Computed values

compound & space group & theory & elastic modulus c44 [GPa] & elastic modulus c55 [GPa] & elastic modulus c66 [GPa] \\
\hline
Mg5In3 & Cmmm & DFT (r2SCAN) & 22.1 & 18.6 & 15.1 \\